First-principles data

We ran HSE06@PBE on ordered Hf<sub>0.25</sub>Zr<sub>0.75</sub>O<sub>2</sub> [P-42m, No. 111] (ε<sub>biax</sub> = -1% in the (001) plane) and found that its calculated band gap is 6.22 eV.
When PtCoNi<sub>2</sub>Si<sub>2</sub> [P3m1, No. 156] is calculated with LDA, the formation energy is -0.58 eV/atom.